r2SCAN predicts that Zr2Ta2MoC5 [No. 8] has a DOS near EF (about ±0.4 eV) of 0.289 states/eV per atom. r2SCAN predicts that La2NiCuSi4 [No. 5] has a DOS near EF (about ±0.4 eV) of 0.298 states/eV per atom. PBEsol gives Ga3Al2N2SbP2 [No. 8] a DOS near EF (about ±0.4 eV) of 0.104 states/eV per atom and a ΔH_mix relative to Ga3Al2N2P3 (Cm) and Ga3Al2N2Sb3 (Cm) of 15.24 meV atom⁻¹. HSEsol predicts that Ba3LaIn4 [No. 123] has a DOS near EF (about ±0.4 eV) of 0.580 states/eV per atom. r2SCAN gives an Au substitutional on Pt in PtZn3 [No. 59] (1-in-8 replacement) a DOS near EF (about ±0.4 eV) of 0.260 states/eV per atom. HISS predicts that a Zn substitutional on Al in AuAl [No. 62] (6.25% Zn doping) has a DOS near EF (about ±0.4 eV) of 0.197 states/eV per atom. PBEsol gives neutral antisite Cu on the Pd sublattice in PdCu2 [No. 139] (27 atoms per supercell) a DOS near EF (about ±0.4 eV) of 0.308 states/eV per atom. PBEsol predicts that an In substitutional on Bi in Y2BiO2 [No. 139] (20% In doping) has a DOS near EF (about ±0.4 eV) of 0.233 states/eV per atom. LDA gives Ca6O5F [No. 12] a DOS near EF (about ±0.4 eV) of 0.190 states/eV per atom. PBEsol gives a P substitutional on S in Rb2CoS2 [No. 72] (12.5% P doping) (remark: not the ground state; doubtful) a DOS near EF (about ±0.4 eV) of 0.596 states/eV per atom, a spin polarisation near the Fermi level of -40.44 %, a net spin magnetic moment per cell of 7 μB and a maximum atom-resolved spin moment of 2.067 μB. MS1 predicts that Sr3Al2Sn4 [No. 12] has a DOS near EF (about ±0.4 eV) of 0.195 states/eV per atom. HSE06 gives W substituting for Ti in Ti2InGa [P4/mmm] (1 in 16) a DOS near EF (about ±0.4 eV) of 0.445 states/eV per atom. MS1 gives Sc substituting for Hf in HfPtGa [P-62c] (1 in 12) a DOS near EF (about ±0.4 eV) of 0.342 states/eV per atom. PBEsol predicts that W substituting for Ti in TiIrSi [Pnma] (1 in 8) has a DOS near EF (about ±0.4 eV) of 0.584 states/eV per atom. LDA predicts that PtCuZn3Sn2 [P63/mmc] has a DOS near EF (about ±0.4 eV) of 0.260 states/eV per atom. PBEsol predicts that a neutral Zn interstitial in Pt2Zn3Sn2 [P63/mmc] (42-atom cell) has a DOS near EF (about ±0.4 eV) of 0.257 states/eV per atom.